Task: estimate the vdW-DF-C09 result for a sheet of WMoO6 in Pm (2 layers).
Answer: cleavage energy 0.57 J m⁻²

Task: estimate the PBE+D3(BJ) result for a two-dimensional (2D) nanosheet of WSTe in R3m, No. 160 (1 layer thick).
Answer: cleavage energy 0.70 J m⁻²